Formula	Space group	Case	Method	Remark	Isotropic ²⁹Si hyperfine coupling a [MHz]	Axial ²⁹Si hyperfine coupling b (A∥ = a + 2b) [MHz]
diamond cubic Si	Fd-3m, No. 227	native silicon interstitial, charge +1, spin 1/2, about C3v symmetry, nucleus: Si with 4 Si at 2.35 to 2.36 Å, 5.68 Å from the atom with the most spin, mean of 3 alike	PBEsol on HSE06 geometries	this charge is never the stable one; the isotropic part lacks core polarization	-23.8	-0.21